{"formula": "HfN", "sg": "Fm-3m", "case": "dissolved Cr, rich limits set by the pure elements or spontaneous vacancies, ignoring other compounds", "xc": "RPBE on r²SCAN geometries", "remark": "the same calculation in r2SCAN missed its lab check", "equilibrium activation energy Q for diffusion via Hf vacancies in the Hf-rich limit, measured from its lowest-energy site [eV]": 3.70, "activation energy for Hf-vacancy-mediated diffusion at equilibrium under N-rich conditions, referenced to the most stable site [eV]": 2.94}
{"formula": "hexagonal HfB2 (hafnium diboride)", "sg": "P6/mmm, no. 191", "case": "solute Re atoms, chemical potentials bounded by the elemental phases or spontaneous vacancy formation, competing compounds not considered", "xc": "DFT (r2SCAN)", "remark": "this method missed its lab check; may not be converged with the cell's size; this route is in doubt", "equilibrium activation energy Q for diffusion via Hf vacancies in the Hf-rich limit, measured from its lowest-energy site [eV]": 9.84, "activation energy for Hf-vacancy-mediated diffusion at equilibrium under B-rich conditions, referenced to the most stable site [eV]": 6.63}
{"formula": "cubic HfC (hafnium carbide)", "sg": "Fm-3m, no. 225", "case": "solute Y atoms, chemical potentials bounded by the elemental phases or spontaneous vacancy formation, competing compounds not considered", "xc": "RPBE on r²SCAN geometries", "remark": "the same calculation in r2SCAN missed its lab check; this route is in doubt", "equilibrium activation energy Q for diffusion via Hf vacancies in the Hf-rich limit, measured from its lowest-energy site [eV]": 11.60, "activation energy for Hf-vacancy-mediated diffusion at equilibrium under C-rich conditions, referenced to the most stable site [eV]": 10.48}